Simulation summary

| Compound | System | Method | Remark | Arrhenius activation energy for reaction from the adsorbed state (250 °C) [eV] | log10(k/s⁻¹) from the adsorbed state at 250 °C | log10(k_rev/s⁻¹) at 250 °C | log10 of the reaction probability per impingement at T = 250 °C |
|---|---|---|---|---|---|---|---|
| clean Ru(0001) | reaction AlCl3 → AlCl2* + Cl* at a full inhibitor layer of (dimethylamino)trimethylsilane (bound by SiMe3(NMe2) → SiC5H14N* + ½ H2; 1.9 per nm²), surface cell area 1.57 nm², p = 10 Pa | transition-state theory on optB88-vdW//r2SCAN+rVV10 | not checked against measurements; from a constrained structure, not a true saddle; the inhibitors move aside, over an unknown barrier; the top may be a constrained point on the way into the layer; with estimated vibrations | 1.54 | -1.4 | -4.9 | -4.7 |
| F/NH-terminated amorphous Si3N4 (4.3 F nm⁻², 4.3 NH nm⁻²) | reaction RuO4 → RuO3* + O* (with further changes of bonds, opening one of the surface's Si-N bonds), surface cell area 1.16 nm², p = 10 Pa | transition-state theory on rev-vdW-DF2//r2SCAN+rVV10 | this method missed its lab check on sticking probabilities; a higher saddle may lie on the way; an unconfirmed saddle; an upper limit; its edge-sharing tetrahedra may be unusually reactive; one patch of a glass that a learned potential made; the slab has a lower form; with estimated vibrations | 1.00 | 1.5 | -1.8 | -10.2 |